Computed values

According to r2SCAN-D4//ωB97X-D3(BJ), the polar dissociation of an isolated CoBr(CO)$_3$ molecule to CoBr(CO)$_2$⁻ and CO⁺ by electron impact (remark: not checked against measurements; a ground state's spin is unsure) has a thermochemical threshold energy at 0 K of 12.84 eV.
At the r²SCAN level, cubic wolfram (Im-3m, No. 229) (in tension along [210], other stresses relaxed) shows a strain energy (at 1% tensile strain) of 2.1 meV/atom, a strain energy (at 2.5% tensile strain) of 12.7 meV/atom, a strain energy (at 5% tensile strain) of 48.4 meV/atom, a strain energy (at 7.5% tensile strain) of 102.3 meV/atom, a strain energy (at 10% tensile strain) of 169.4 meV/atom and a strain energy (at 12.5% tensile strain) of 243.1 meV/atom.
At the harmonic free energies on RPBE//rev-vdW-DF2 level, a layer of adsorbed NH$_3$ on the Si-terminated IrSi(011) slab (axes labelled so that b < a < c) (1.57 nm² cell) (remark: not checked against measurements; rough, and ignores reactions) shows an equilibrium coverage (200 °C, under 10 Pa of NH3) of 0.0 per nm², an equilibrium coverage (300 °C, under 10 Pa of NH3) of 0.0 per nm² and an equilibrium coverage (400 °C, under 10 Pa of NH3) of 0.0 per nm².
According to r2SCAN+rVV10, the reaction Hf* + 4 F* + 4 Hacac(g) → Hf vacancy + Hf(acac)4(g) + 4 HF(g) at a top Hf atom (originally bonded to 6 F) on non-crystalline HfF$_4$ (1.39 nm² cell) (remark: this method missed its lab check on which materials etch; one site of one small amorphous model) has an overall reaction energy per atom removed of 2.95 eV.
According to scalar-relativistic r2SCAN, the aluminum–zinc neutral-atom pair in isolation (lowest electronic state found, spin-unrestricted) (remark: spin-contaminated, so the true ground state's may differ) has a net number of unpaired spins (0.7 Å apart) of 1.
According to optB88-vdW//rev-vdW-DF2, the reaction 2 TiAl(s) + TiCl4(g) → TiAl2(s) + 2 TiCl2(s) (remark: this method missed its lab check, putting depositions too far uphill) has an electronic reaction energy of -1.98 eV, a reaction free energy with each gas at 1 bar (200 °C) of -0.76 eV, a reaction free energy with each gas at 1 bar (300 °C) of -0.52 eV and a reaction free energy with each gas at 1 bar (400 °C) of -0.29 eV.
According to PBEsol on r2SCAN geometries, Al impurity in hexagonal molybdenum monocarbide (P-6m2, No. 187) (rich limits set by the pure elements or spontaneous vacancies, ignoring other compounds) (remark: the same calculation in r2SCAN missed its lab check) has an equilibrium activation energy of diffusion by Mo vacancies, from its most stable site (Mo-rich) of 8.64 eV and an equilibrium activation energy of diffusion by Mo vacancies, from its most stable site (C-rich) of 8.19 eV.
At the PBEsol ΔSCF on r2SCAN+rVV10 geometries level, an O atom (bonded to C, and to Ir of the surface; accepting an H bond from O) of intact adsorbed acetylacetone (enol) on pristine iridium (111) substrate (coverage 0.98 per nm²) (remark: its lab check passed, but had no case like this) shows a core-level O 1s binding energy (from the Fermi level, calibrated to one measured line) of 530.57 eV.
At the r2SCAN+rVV10 level, the reaction [C4H9O3P]H* + MoCl5 → [C4H9O3P]MoCl4* + HCl at a full inhibitor layer of butylphosphonic acid (bound by BuPO3H2 + OH* → PC4H10O3* + H2O; 5.4 per nm²), less one molecule per cell, on amorphous Al2O3 with 7.2 OH per nm² (1.11 nm² cell) (remark: not checked against measurements; from a constrained structure, not a true saddle; one patch of a glass that a learned potential made; the reference layer relaxed to a lower form; the slab has a lower form; the true top may be higher) shows a transition-state energy (relative to the separated reactants) of -0.79 eV and an activation barrier (from the adsorbed state) of 0.73 eV.
At the PBE0-D3(BJ)//ωB97X-D3(BJ) level, the gas-phase oxidative addition RhCp + H2O → RhHCp(OH) (remark: the same calculation in ωB97M-V missed its lab check on activation energies) shows an activation enthalpy at 298 K (from separated reactants, singlet path) of 26.9 kJ/mol.
At the PBE0-D3(BJ) level, gaseous P(CH3)3 shows a C-H distance of 1.09 Å and a P-C distance of 1.84 Å.
At the transition-state theory on HSE06-D3(BJ)//r2SCAN+rVV10 level, aniline adsorbed on amorphous MoO3 with 4.1 OH per nm² (a model of molybdenum's native oxide) (1.46 nm² cell, gas at 10 Pa) (remark: not checked against measurements; an electron probably moves on adsorption; one patch of a glass that a learned potential made; the adsorbed molecule is an ion) shows a log10 of the equilibrium fractional coverage by the intact molecule, ignoring reactions (250 °C) of -0.4.
At the DD-PBE0 on HSE06 geometries level, Si-site B in tetragonal hafnium(IV) silicate (I4$_1$/amd, No. 141) (charge 0, spin 1/2, about Cs symmetry, nucleus: Si with 4 O at 1.62 to 1.63 Å, 3.2 Å from the atom with the most spin) (remark: the isotropic part lacks core polarization) shows an isotropic ²⁹Si hyperfine coupling a of 0.80 MHz and an axial ²⁹Si hyperfine coupling b (A∥ = a + 2b) of -0.38 MHz.
According to r²SCAN, an In atom (bonded to 6 O; 3.23 Å from the defect) at interstitial H (charge -1; as a hydroxyl; nearest metals In at 2.4 Å, In at 2.5 Å, In at 2.6 Å, In at 2.8 Å and In at 3.1 Å) in amorphous In$_2$O$_3$ (a-In$_2$O$_3$) (remark: such values missed their lab check, which had only other elements; a learned potential made the glass; the structure isn't a minimum in HSE06; metals trap two of the electrons, and in HSE06 such forms are almost never as stable as charge +1; includes a lasting rearrangement of the glass) has a quadrupole coupling C_Q of ¹¹⁵In of -246 MHz and a field-gradient asymmetry η of 0.42.
According to LAK on r2SCAN geometries, an O atom (bonded to 1 In and 2 Zn at 1.91 to 2.08 Å) in amorphous InGaZnO4 of low density (4.75 g/cm³) (defect-free, quenched sample 8) (remark: such values missed their lab check; a learned potential made the glass) has a quadrupole coupling C_Q of ¹⁷O of 5.58 MHz.
At the HSE level, isolated titanium adatom on an unsupported 2H-WSe$_2$ monolayer (remark: a charge is only barely stable; such values missed their lab check) shows a transition level above valence band (+2/+1) of 0.03 eV, a transition level below conduction band (+2/+1) of 2.05 eV and a transition level relative to the vacuum level (+2/+1) of -5.45 eV.
At the DLPNO-CCSD(T)/CBS//B3LYP-D4 plus ωB97M-V/SMD solvation level, the aqueous Si(GeH$_3$)(OH)$_2$-GeH$_3$ + HF$_2$⁻ reaction (Si–Ge cleavage, SiGe cluster model) (no further explicit waters, etchant at 1 mol/L, associative path) (remark: this method missed its lab check; the change with temperature is unreliable; with so few waters the separated reactants lie too high, so the etchant seems too reactive; ωB97M-V's barriers for Ge and SiGe are far above those from measured etch rates) shows a log10 of the Eyring rate per bond in s⁻¹ (80 °C, 1 mol/L of etchant) of 6.4.
According to r2SCAN+rVV10, tetragonal (P42/nmc) HfO2 with Mn on 3.12% of the cation sites and compensating vacancies on 1.56% of the O sites (stress-free, one quasi-random Hf31MnO63 cell) (remark: this method missed its lab check; the cell is held, and may deform if free; linear only in small fields; functionals disagree widely) has a mean static permittivity (at fixed strain) of 82.0, a lowest principal static permittivity (at fixed strain) of 18.8, a middle principal static permittivity (at fixed strain) of 81.3 and a highest principal static permittivity (at fixed strain) of 145.8.
At the PBEsol (partly with r2SCAN force constants) + T-matrix and Boltzmann transport level, N-site S in gallium mononitride (charge +1, no free-carrier scattering, 1e20 defects/cm³) (remark: the same calculation in r2SCAN missed its lab check on dopants that give free carriers; the defect's scattering is probably a little low) shows a lattice thermal conductivity at 300 K (perpendicular to c) of 151 W/(m K) and a lattice thermal conductivity at 300 K (along c) of 149 W/(m K).
According to r²SCAN, Se on a lattice site complexed with Se on a lattice site in elemental silicon (charge +2) (remark: such values missed their lab check; one k-point can split like atoms by about 0.3 eV; the frozen core may make Si's shifts 10 to 20% too large) has an initial-state Si 2p binding-energy shift from the perfect crystal (mean over 5 atoms 3.1 Å from the defect's centre) of 1.27 eV, an initial-state Si 2p binding-energy shift from the perfect crystal (one atom 3.2 Å from the defect's centre) of 1.27 eV, an initial-state Si 2p binding-energy shift from the perfect crystal (mean over 4 atoms 4.0 Å from the defect's centre) of 0.64 eV and an initial-state Si 2p binding-energy shift from the perfect crystal (mean over 6 atoms 5.0 Å from the defect's centre) of 0.44 eV.
According to r2SCAN+rVV10, the reaction RuCp2 → C10H9Ru* + H* (by C-H scission, with the H going to the surface's N; RuCp2 = bis(cyclopentadienyl)ruthenium) at a full inhibitor layer of ethanol (bound by EtOH → C2H5O* + ½ H2; 6.7 per nm²) on bare TiN(100) (1.78 nm² cell) (remark: not checked against measurements; from a constrained structure, not a true saddle) has a transition-state energy (relative to the separated reactants) of 3.62 eV, an activation barrier (from the adsorbed state) of 4.12 eV and a shift of the transition-state energy by the inhibitor (inhibited less uninhibited surface, each at its best site) of 3.38 eV.
At the PBE0-D3(BJ)/SMD//B3LYP-D4 with 12 explicit outer waters level, [V(H$_2$O)$_6$]³⁺(aq) + Cl⁻(aq) ⇌ [VCl(H$_2$O)$_5$]²⁺(aq) + H$_2$O (remark: the same calculation in ωB97M-V/SMD missed its lab check; the method's mean absolute error on like measurements is 2.2 log units) shows a log10 of the binding constant at 25 °C of -0.9.
According to r2SCAN+rVV10, tetragonal (P42/nmc) ZrO2 with Co on 9.38% of the cation sites and compensating vacancies on 4.69% of the O sites (stress-free, one quasi-random Zr29Co3O61 cell) has a mean Bader charge of Co of 1.37 e, a mean Bader charge of Zr of 2.69 e and a mean Bader charge of O of -1.34 e.
At the ωB97X-D3(BJ) level, the post-reaction complex for the gas-phase ligand metathesis ZrF$_4$ + Al(CH$_3$)$_3$ → Zr(CH$_3$)F$_3$ + Al(CH$_3$)$_2$F (singlet) shows an entropy at 298 K and 1 bar relative to the separated reactants of -149.7 J/(mol K), a F-Al distance (additional bond between the two reactants) of 1.83 Å, a F-Al Mayer bond order (additional bond between the two reactants) of 0.57 and a total Hirshfeld charge on the first reactant's atoms of -0.05 e.